Calculations on the reaction [C7H17NO2Si]H* + Hf(NMe2)4 → [C7H17NO2Si]Hf(NMe2)3* + HNMe2 (Hf(NMe2)4 = tetrakis(dimethylamido)hafnium) at a full inhibitor layer of (3-aminopropyl)triethoxysilane (bound by APTES + H* → SiC7H18NO2* + C2H6O; 1.7 per nm²) on a-HfO<sub>2</sub> slab with 6.7 surface OH per nm² (1.19 nm² slab cell, gas phase at 10 Pa) with transition-state theory on ωB97M-V//r2SCAN+rVV10 (remark: not checked against measurements; one patch of a glass that a learned potential made; with estimated vibrations) yield a log10 of the site-normalised net rate (s⁻¹) at 150 °C, parallel reactions not considered of -0.6, a log10 of the site-normalised net rate (s⁻¹) at 250 °C, parallel reactions not considered of -1.1 and a log10 of the site-normalised net rate (s⁻¹) at 350 °C, parallel reactions not considered of -2.1.